Computed values

orthorhombic ordered AlTa0.5Nb0.5O4 (Imm2) by mBJ → hole eff. mass (directional harmonic avg.) 1.984 mₑ